{"compound": "VFe₃(110)", "space_group": "Fm3̄m", "method": "r²SCAN", "surface energy [J/m²]": 2.52}